First-principles data

HNMe2 adsorbed on α-cristobalite SiO2(101) with 4.9 NH2 per nm², coverage 0.61 per nm², intact by r²SCAN+rVV10 (remark: the surface is metastable, as it has a lower form) → deformation energy of the substrate 0.03 eV, E(adsorbate in adsorbed geometry) − E(relaxed free adsorbate) 0.00 eV, E_int between the deformed adsorbate and surface -0.56 eV, ΔE_c,nl on adsorption (nonlocal dispersion term) -0.21 eV
OH(ads) on clean Cu(110), coverage 0.93 per nm², intact by r²SCAN+rVV10 → deformation energy of the substrate 0.09 eV, E(adsorbate in adsorbed geometry) − E(relaxed free adsorbate) 0.00 eV, E_int between the deformed adsorbate and surface -3.56 eV, ΔE_c,nl on adsorption (nonlocal dispersion term) -0.10 eV, change in zero-point vibrational energy on adsorption 0.13 eV, largest harmonic wavenumber of the adsorbed species 3787 cm^-1
nitrogen adatom on a clean rhenium (0001) surface, coverage 0.95 per nm² by r²SCAN+rVV10 → deformation energy of the substrate 0.23 eV, E_int between the deformed adsorbate and surface -6.72 eV, ΔE_c,nl on adsorption (nonlocal dispersion term) -0.13 eV, change in zero-point vibrational energy on adsorption 0.09 eV, largest harmonic wavenumber of the adsorbed species 609 cm^-1
ZrCp(NMe2)3 adsorbed on amorphous Al2O3 with 7.2 F per nm², coverage 0.45 per nm², intact by r²SCAN+rVV10 (remark: one small patch, and a learned potential made the glass; the surface is metastable, as it has a lower form; a bond of the surface opens) → deformation energy of the substrate 1.49 eV, E(adsorbate in adsorbed geometry) − E(relaxed free adsorbate) 0.98 eV, E_int between the deformed adsorbate and surface -4.86 eV, ΔE_c,nl on adsorption (nonlocal dispersion term) -0.72 eV
SiH2Cl2 on fluorinated wurtzite ZnO(0001) (5.6 bridging F/nm²), coverage 0.92 per nm², intact by r²SCAN+rVV10 (remark: the slab has an unscreened polarization field; at best metastable, as a reacted form is lower in r2SCAN+rVV10; a bond of the surface opens) → deformation energy of the substrate 1.64 eV, E(adsorbate in adsorbed geometry) − E(relaxed free adsorbate) 1.68 eV, E_int between the deformed adsorbate and surface -4.48 eV, ΔE_c,nl on adsorption (nonlocal dispersion term) -0.33 eV, change in zero-point vibrational energy on adsorption 0.07 eV, largest harmonic wavenumber of the adsorbed species 2124 cm^-1
Si2Cl6 on the monoclinic HfO2(-111) facet, hydroxylated with 2.3 terminal and 2.3 bridging OH per nm² and carrying 2.3 H2O per nm², coverage 0.76 per nm², intact by r²SCAN+rVV10 (remark: at best metastable, as a reacted form is lower in r2SCAN+rVV10; a bond of the surface opens) → deformation energy of the substrate 2.78 eV, E(adsorbate in adsorbed geometry) − E(relaxed free adsorbate) 3.78 eV, E_int between the deformed adsorbate and surface -8.33 eV, ΔE_c,nl on adsorption (nonlocal dispersion term) -0.75 eV
N2 adsorbed on GaN(0001), with NH2 on three in four of the top Ga atoms and NH3 on the rest, coverage 0.95 per nm², intact by r²SCAN+rVV10 (remark: the slab has an unscreened polarization field) → deformation energy of the substrate 0.00 eV, E(adsorbate in adsorbed geometry) − E(relaxed free adsorbate) 0.00 eV, E_int between the deformed adsorbate and surface -0.11 eV, ΔE_c,nl on adsorption (nonlocal dispersion term) -0.08 eV, change in zero-point vibrational energy on adsorption 0.01 eV, largest harmonic wavenumber of the adsorbed species 2427 cm^-1
CF4 on the fluorinated (111) surface of bixbyite In2O3 carrying 3.4 bridging F atoms per nm², coverage 0.56 per nm², intact by r²SCAN+rVV10 → deformation energy of the substrate 0.00 eV, E(adsorbate in adsorbed geometry) − E(relaxed free adsorbate) 0.01 eV, E_int between the deformed adsorbate and surface -0.42 eV, ΔE_c,nl on adsorption (nonlocal dispersion term) -0.23 eV, change in zero-point vibrational energy on adsorption 0.01 eV, largest harmonic wavenumber of the adsorbed species 1284 cm^-1
XeF2 adsorbed on bare hexagonal La2O3(0001), coverage 0.83 per nm², intact by r²SCAN+rVV10 (remark: at best metastable, as a reacted form is lower in r2SCAN+rVV10) → deformation energy of the substrate 0.03 eV, E(adsorbate in adsorbed geometry) − E(relaxed free adsorbate) 0.02 eV, E_int between the deformed adsorbate and surface -0.62 eV, ΔE_c,nl on adsorption (nonlocal dispersion term) -0.21 eV, change in zero-point vibrational energy on adsorption 0.01 eV, largest harmonic wavenumber of the adsorbed species 532 cm^-1
SiH3(NMe2) adsorbed on Ge(110), with one H on each top Ge atom, coverage 0.74 per nm², intact by r²SCAN+rVV10 → deformation energy of the substrate 0.00 eV, E(adsorbate in adsorbed geometry) − E(relaxed free adsorbate) 0.01 eV, E_int between the deformed adsorbate and surface -0.36 eV, ΔE_c,nl on adsorption (nonlocal dispersion term) -0.24 eV
CoCp2 adsorbed on Si(100)-(2×1), with one F on each dimer atom, coverage 0.85 per nm², intact by r²SCAN+rVV10 (remark: the gap nearly closes, so it's sensitive to the cell and method) → deformation energy of the substrate 0.07 eV, E(adsorbate in adsorbed geometry) − E(relaxed free adsorbate) 0.10 eV, E_int between the deformed adsorbate and surface -1.28 eV, ΔE_c,nl on adsorption (nonlocal dispersion term) -0.41 eV
CpHf(NMe2)3/Pd(111), bare surface, coverage 0.95 per nm², intact by r²SCAN+rVV10 → deformation energy of the substrate 0.39 eV, E(adsorbate in adsorbed geometry) − E(relaxed free adsorbate) 1.60 eV, E_int between the deformed adsorbate and surface -4.93 eV, ΔE_c,nl on adsorption (nonlocal dispersion term) -1.46 eV